Simulation summary

Formula & Symmetry & System & Method & Remark & Result \\
\hline
WN & P3m1 & O substituting for N, under +1.2% of biaxial strain in the (0001) plane, 1 in 18 & LAK & - & N(E) within ~0.4 eV of E_F 0.441 states/eV per atom \\
rhombohedral Co₃PdSi₄ & R3 & neutral v_Si defect (next to 6 Co, 1 Pd and 6 Si), supercell of 32 atoms & optB88-vdW & doubtful & N(E) within ~0.4 eV of E_F 0.356 states/eV per atom \\
tetragonal Hf₂GeSiTe₂ & P-4m2 & - & r²SCAN & - & N(E) within ~0.4 eV of E_F 0.133 states/eV per atom \\
Ti5Te4 & I4/m & - & PBE & - & N(E) within ~0.4 eV of E_F 0.906 states/eV per atom \\
HfNi2Si2 & I4/mmm & Sc substituting for Hf, 1 in 5 & LDA & - & N(E) within ~0.4 eV of E_F 0.557 states/eV per atom \\
orthorhombic IrCo₂NiAl₄ & Pmmm & - & WC & - & N(E) within ~0.4 eV of E_F 0.451 states/eV per atom; spin polarisation near the Fermi level 7.33 %; largest local spin magnetic moment μ_spin 0.292 μ_B \\
Zr3TiGe4Si4 & C222 & - & AM05 & - & N(E) within ~0.4 eV of E_F 0.352 states/eV per atom \\
monoclinic Hf₃ZrSe₃STe₄ & Cm & - & PBE+D3(BJ) & - & N(E) within ~0.4 eV of E_F 0.223 states/eV per atom; mixing enthalpy with respect to Cm Hf₃ZrSe₄Te₄ and Cm Hf₃ZrS₄Te₄ 1.225 meV/atom \\
hexagonal NbW₃S₈ & P-6m2 & - & PBE+D3(BJ) & doubtful & N(E) within ~0.4 eV of E_F 0.187 states/eV per atom \\
Hf3CN2 & I4/mmm & neutral N vacancy, 30-atom cell & PBE & - & N(E) within ~0.4 eV of E_F 0.239 states/eV per atom \\
BAlAsSb & Cm & - & LDA & - & N(E) within ~0.4 eV of E_F 0.065 states/eV per atom \\
Hf8N5 & P-4m2 & - & AM05 & - & N(E) within ~0.4 eV of E_F 0.450 states/eV per atom \\